monoclinic ScMnBi2O6 [C2/c]; r2SCAN+U; volumetric mass density 7.80 g cm⁻³; energy above the convex hull of competing phases 33 meV per atom
hexagonal SnBaSi3O9 [P-6c2]; r2SCAN; r2SCAN phonon thermal conductivity κ_ph in the direction of best heat conduction at 300 K 4.48 W/mK
hexagonal BaTiO3 [P63/mmc]; DD-RSH-CAM with spin-orbit coupling; computed bandgap 4.3 eV [lab value: BaTiO3 (tetragonal perovskite): band gap = 3.2 eV (approximate value)]
AgHgTeF [Pmma]; r2SCAN; volumetric mass density 7.80 g cm⁻³; energy above the convex hull of competing phases 95 meV per atom; E_coh 2.30 eV per atom
tetragonal BeZnSe2 [I-42d]; HSE06; computed minimum direct band gap 3.61 eV; computed band gap including spin-orbit coupling 3.47 eV
tetragonal HfSiSe [P4/nmm]; r2SCAN; shear modulus 45 GPa; modulus of elasticity 105 GPa
orthorhombic GaEr3S6 [Cmc2_1]; r2SCAN+rVV10; shear modulus 36 GPa; modulus of elasticity 94 GPa
rhombohedral In2TeSe [R3m], (0001) surface; r2SCAN; surface energy 0.0 J/m²
tetragonal ZnMg2N2 [I4/mmm], (1 1 0) surface; r2SCAN; E_vac − E_VBM 4.5 eV
monoclinic RhNiLa2O6 [P2_1/c], (1 1 1) surface; r2SCAN; surface energy 1.3 J/m²
PrTl2 [Cmmm]; r2SCAN; bulk modulus B_0 51 GPa
orthorhombic AuSc3O [Imma], (1 1 0) surface; r2SCAN+rVV10; surface energy 1.9 J/m²